Simulation summary

Na2TlSb (Fm-3m), (111) surface; r2SCAN+rVV10 (remark: may be polar); surface energy γ: 0.50 J/m²
ZrPd6Tl (P4/mmm, #123); r²SCAN; bulk modulus: 161 GPa
Cu2AlBO4 (I-4, #82); r²SCAN; E_f: -1.86 eV atom⁻¹
inverse spinel Zn2SnO4 (Imma); derived from HSE06, and from the study of self-trapping (r2SCAN, with the carrier's self-interaction removed), with any spin-orbit correction; calculated band gap (including any spin-orbit correction) minus the self-trapped hole level depth: 1.92 eV
Sr4Ta3O10 (I4/mmm), (001) surface; r²SCAN (remark: on (001), next to O and Sr); Ea(H2(g) dissociative adsorption, r2SCAN): 0.275 eV; r2SCAN final-state (FS) energy of H2 split into neighbouring adsorbates: 0.23 eV; H2 dissociation TS energy (r2SCAN): 0.28 eV
AsS2 (C2/m, #12); optB86b-vdW; magnetic moment: 0.00 μB per atom
FeTeSe (P213, #198); r²SCAN; maximum magnetic moment on an individual atom: 3.25 Bohr magnetons; volume magnetization μ0M: 0.00 T; FM stabilisation energy against the most favourable competing order: -43 meV per magnetic atom
Ca2Ni6SiC (R-3m, #166); r²SCAN; theoretical density: 5.77 g/cm^3; ΔE vs. competing phases: 18 meV/atom; cohesive energy Ec: 4.74 eV atom⁻¹; DOS at EF: 0.41 per eV per atom